Computed values

Within r²SCAN, LuSc5SiSe3S2 (space group Cm) is found to have a DOS within ~0.4 eV of EF of 0.433 states/eV per atom.

Sn₂In₄Ag₂Au₃Cu (space group No. 5) was studied in r²SCAN (remark: doubtful: a label or description may not fit the structure that was computed), where its DOS within ~0.4 eV of EF equals 0.391 states/eV per atom and its ΔE vs. Fmm2 order equals 1.271 meV per atom.

Within GGA-PBEsol, SnMnGe (space group No. 107) (spins parallel) is found to have a DOS within ~0.4 eV of EF of 0.578 states/eV per atom, an electron spin polarization in an energy window around EF of -6.79 % and a maximum local spin moment of 2.507 μ_B.

Within r²SCAN, Y₃PS₂ (space group No. 15) is found to have a DOS within ~0.4 eV of EF of 0.353 states/eV per atom and a ΔE vs. Immm order of 0.090 meV per atom.

Co8Li3ZnGe4 (space group I4/mmm) was studied in r²SCAN, where its DOS within ~0.4 eV of EF equals 0.471 states/eV per atom, its G_VRH equals 88.04 GPa, its polycrystalline Young's modulus (Hill) equals 217.1 GPa, its elastic stiffness coefficient c11 equals 253.0 GPa, its elastic stiffness coefficient c12 equals 120.7 GPa and its elastic stiffness coefficient c13 equals 77.81 GPa.

Within HSE, TiTaSi₄ (space group No. 13) (+0.75% biaxial strain in the (100) plane) is found to have a DOS within ~0.4 eV of EF of 0.229 states/eV per atom, an E_strain of 1.870 meV per atom and a direction-averaged in-plane stress σip (positive for tension) of 2.780 GPa.

Cu₂Ni₃Co₃ (space group No. 31) was studied in GGA-PBEsol, where its DOS within ~0.4 eV of EF equals 1.148 states/eV per atom, its electron spin polarization in an energy window around EF equals -65.36 % and its maximum local spin moment equals 1.647 μ_B.

Within GGA-PBEsol, Ti₃C₂Si (space group No. 194) (+2% biaxial strain in the (10-10) plane) is found to have a DOS within ~0.4 eV of EF of 0.317 states/eV per atom, an E_strain of 12.23 meV per atom and a direction-averaged in-plane stress σip (positive for tension) of 8.034 GPa.

Hg₅SnS₆ (space group No. 10) was studied in r²SCAN, where its DOS within ~0.4 eV of EF equals 0.186 states/eV per atom.

Within SOGGA, TaSr₆O₈ (space group No. 225) is found to have a DOS within ~0.4 eV of EF of 0.310 states/eV per atom.

Within r2SCAN+SOC, PtNbGe (space group No. 62) is found to have a DOS within ~0.4 eV of EF of 0.552 states/eV per atom.

Bi5SiS5 (space group C2/m) was studied in r²SCAN, where its DOS within ~0.4 eV of EF equals 0.364 states/eV per atom.

AlGa₂N₂P (space group No. 186) was studied in rev-vdW-DF2, where its DOS within ~0.4 eV of EF equals 0.069 states/eV per atom.

WNbV₁₀ (space group No. 12) (Immm order) was studied in r2SCAN+SOC, where its DOS within ~0.4 eV of EF equals 1.451 states/eV per atom.

Within v2-sregTM, Nb₅Ba₂O₉ (space group No. 123) (+2.25% biaxial strain in the (100) plane, other dimensions held) is found to have a DOS within ~0.4 eV of EF of 0.202 states/eV per atom.

Within optB88-vdW, WGeSi₂O₈ (space group No. 143) is found to have a DOS within ~0.4 eV of EF of 0.443 states/eV per atom.

Within r²SCAN, Ir₃Fe (space group No. 221) (+2.25% biaxial strain in the (111) plane, other dimensions held) is found to have a DOS within ~0.4 eV of EF of 0.948 states/eV per atom and a maximum local spin moment of 3.215 μ_B.

Ni₃Pt₃GeSi₅ (space group No. 99) was studied in SCAN, where its DOS within ~0.4 eV of EF equals 0.267 states/eV per atom.

InFe₂Ti (space group No. 123) (spins up-up-down-down) was studied in HSE, where its DOS within ~0.4 eV of EF equals 0.384 states/eV per atom and its maximum local spin moment equals 2.714 μ_B.

In2Al5As6Bi (space group R3m) was studied in WC, where its DOS within ~0.4 eV of EF equals 0.114 states/eV per atom.

Mn3Zn11 (space group Immm) (-1% biaxial strain in the (001) plane) was studied in GGA-PBEsol, where its DOS within ~0.4 eV of EF equals 0.505 states/eV per atom, its electron spin polarization in an energy window around EF equals -27.70 %, its maximum local spin moment equals 3.238 μ_B, its E_strain equals 1.684 meV per atom and its direction-averaged in-plane stress σip (positive for tension) equals -2.041 GPa.

Within r2SCAN+SOC, Ga₂AlTi₆N₃ (space group No. 12) (on the lattice of Zr6AlGa2N3) is found to have a DOS within ~0.4 eV of EF of 0.620 states/eV per atom.

Within HSE03, Al₂AuPd (space group No. 123) is found to have a DOS within ~0.4 eV of EF of 0.201 states/eV per atom.

In₃GaZn₂Ba₆ (space group No. 71) was studied in HSE, where its DOS within ~0.4 eV of EF equals 0.649 states/eV per atom.